Calculated properties

tetragonal perovskite CsPbIBr₂ [P4/mbm] by r2SCAN meta-GGA => density ρ 4.85 g/cm3, E_hull (compound itself excluded from the hull) 11 meV atom⁻¹, atomisation energy per atom 2.88 eV/atom
Zr2Pt [I4/mcm] by r2SCAN meta-GGA => density ρ 10.29 g/cm3, E_hull (compound itself excluded from the hull) -3 meV atom⁻¹, atomisation energy per atom 6.51 eV/atom, density of states at the Fermi energy 0.99 per eV per atom
FeAl3 [P42/mnm] by r2SCAN meta-GGA => density ρ 3.73 g/cm3, E_hull (compound itself excluded from the hull) 19 meV atom⁻¹, atomisation energy per atom 4.07 eV/atom; vs expt.: FeAl3 (C2/m): density 3.896 g/cm³
Mg₈PdAl₁₅O₃₂ [R-3m] by r2SCAN meta-GGA => density ρ 3.77 g/cm3, E_hull (compound itself excluded from the hull) 16 meV atom⁻¹, atomisation energy per atom 6.02 eV/atom
Ru₂Be₂Ga [I4/mmm] by r2SCAN meta-GGA => density ρ 8.46 g/cm3, E_hull (compound itself excluded from the hull) 224 meV atom⁻¹, atomisation energy per atom 4.83 eV/atom, density of states at the Fermi energy 0.57 per eV per atom
BaPt₂In₂ [I4/mmm] by r2SCAN+rVV10 => density ρ 10.53 g/cm3, E_hull (compound itself excluded from the hull) 12 meV atom⁻¹, atomisation energy per atom 4.72 eV/atom, density of states at the Fermi energy 0.56 per eV per atom
RbGaGeAs₄ [Pnma] by r2SCAN+rVV10 => density ρ 4.90 g/cm3, E_hull (compound itself excluded from the hull) -13 meV atom⁻¹, atomisation energy per atom 3.25 eV/atom
Nb₅Ge [Cmmm] by DFT-LDA => density ρ 8.93 g/cm3, E_hull (compound itself excluded from the hull) 71 meV atom⁻¹, density of states at the Fermi energy 0.81 per eV per atom
ThB₄ [P4/mbm] by r2SCAN+rVV10 => density ρ 8.45 g/cm3, E_hull (compound itself excluded from the hull) -139 meV atom⁻¹, atomisation energy per atom 6.98 eV/atom, density of states at the Fermi energy 0.21 per eV per atom; vs expt.: density 8.45 g/cm³ (ThB4 type, theoretical, from lattice), cohesive energy 6.38 eV per atom (tetragonal, atomization energy from thermochemical data at 298 K)
Mg₇Cd₂₄BeTe₃₂ [Fmm2] by HSEsol => density ρ 5.42 g/cm3, E_hull (compound itself excluded from the hull) 7 meV atom⁻¹
Ag₃P₂O₇ [Imma] by r2SCAN meta-GGA => density ρ 4.85 g/cm3, E_hull (compound itself excluded from the hull) -12 meV atom⁻¹, atomisation energy per atom 4.44 eV/atom
Y6Bi17VO36 [P1], no spin by r2SCAN meta-GGA => density ρ 7.79 g/cm3, atomisation energy per atom 4.75 eV/atom
ErMo₂Al₄ [I4/mmm] by r2SCAN meta-GGA => density ρ 6.51 g/cm3, E_hull (compound itself excluded from the hull) 3 meV atom⁻¹, density of states at the Fermi energy 0.44 per eV per atom
Ca₂NiRh₃ [R-3m] by r2SCAN meta-GGA => density ρ 7.31 g/cm3, E_hull (compound itself excluded from the hull) -1 meV atom⁻¹, density of states at the Fermi energy 0.78 per eV per atom
B2 TiCo [Pm-3m] by r2SCAN+rVV10 => density ρ 6.71 g/cm3, E_hull (compound itself excluded from the hull) -79 meV atom⁻¹, atomisation energy per atom 5.36 eV/atom, density of states at the Fermi energy 0.58 per eV per atom
Sr₈GaHf₇N₁₆ [C2/m], spin-unpolarized by r2SCANh => density ρ 8.24 g/cm3
Ga2BiP [P-4m2] by r2SCAN+rVV10 => density ρ 6.23 g/cm3, E_hull (compound itself excluded from the hull) 122 meV atom⁻¹, atomisation energy per atom 3.17 eV/atom, density of states at the Fermi energy 0.01 per eV per atom
Mg₃V₂O₈ [Cmce] by r2SCAN meta-GGA => density ρ 3.53 g/cm3, E_hull (compound itself excluded from the hull) -27 meV atom⁻¹, atomisation energy per atom 5.69 eV/atom; vs expt.: density 3.473 g/cm³ (orthorhombic, calculated crystallographic density)
skutterudite CoAs₃ by r2SCAN meta-GGA => density ρ 6.83 g/cm3, E_hull (compound itself excluded from the hull) -77 meV atom⁻¹, atomisation energy per atom 3.62 eV/atom; vs expt.: density 6.5 g/cm³ (skutterudite, natural mineral)
Zr₇Ir₂Te₂ [Imm2] by r2SCAN meta-GGA => density ρ 8.69 g/cm3, E_hull (compound itself excluded from the hull) 35 meV atom⁻¹, atomisation energy per atom 6.12 eV/atom, density of states at the Fermi energy 0.88 per eV per atom
Sb₂O(SO₄)₂ [P4₁2₁2] by DFT (PBEsol) => density ρ 3.88 g/cm3, E_hull (compound itself excluded from the hull) -7 meV atom⁻¹
Li₂BaTa₂O₇ [I4/mmm] by r2SCAN+rVV10 => density ρ 7.29 g/cm3, E_hull (compound itself excluded from the hull) 11 meV atom⁻¹, atomisation energy per atom 6.58 eV/atom
Y₂Rh₂Ga [Immm] by r2SCAN meta-GGA => density ρ 7.55 g/cm3, E_hull (compound itself excluded from the hull) -8 meV atom⁻¹, atomisation energy per atom 5.32 eV/atom, density of states at the Fermi energy 0.50 per eV per atom
Hf₃ZrN₄ [R-3m] by r2SCAN meta-GGA => density ρ 12.11 g/cm3, E_hull (compound itself excluded from the hull) 43 meV atom⁻¹, atomisation energy per atom 7.39 eV/atom, density of states at the Fermi energy 0.29 per eV per atom
double perovskite La₂ZnTiO₆ by r2SCAN meta-GGA => density ρ 6.54 g/cm3, E_hull (compound itself excluded from the hull) -2 meV atom⁻¹, atomisation energy per atom 6.38 eV/atom
LaRu₄Ge₆ [I-42m] by r2SCAN meta-GGA => density ρ 8.32 g/cm3, E_hull (compound itself excluded from the hull) 57 meV atom⁻¹, atomisation energy per atom 5.20 eV/atom, density of states at the Fermi energy 0.47 per eV per atom
MoPd₇ [C2/m] by r2SCAN meta-GGA => density ρ 11.76 g/cm3, E_hull (compound itself excluded from the hull) 15 meV atom⁻¹, atomisation energy per atom 4.37 eV/atom, density of states at the Fermi energy 0.88 per eV per atom
CuZn₃Ni₃₆O₄₀ [P-1] by r2SCANh => density ρ 6.90 g/cm3, E_hull (compound itself excluded from the hull) 15 meV atom⁻¹
Co₂Sn₃Te₃ [R-3] by r2SCAN meta-GGA => density ρ 7.46 g/cm3, E_hull (compound itself excluded from the hull) -14 meV atom⁻¹, atomisation energy per atom 3.47 eV/atom; vs expt.: CoSn1.5Te1.5 (alloy, trigonal, R-3): density 7.5 g/cm³ (calculated from X-ray cell)
Sr₂ZnTeO₆ [C2/m] by r2SCAN meta-GGA => density ρ 6.13 g/cm3, E_hull (compound itself excluded from the hull) 6 meV atom⁻¹, atomisation energy per atom 4.67 eV/atom
Hg₁₁Cd₁₂FeO₂₄ [C2/m] by r2SCANh => density ρ 8.96 g/cm3, E_hull (compound itself excluded from the hull) 47 meV atom⁻¹
ErPt [Pnma] by r2SCAN meta-GGA => density ρ 14.20 g/cm3, E_hull (compound itself excluded from the hull) -92 meV atom⁻¹, density of states at the Fermi energy 0.52 per eV per atom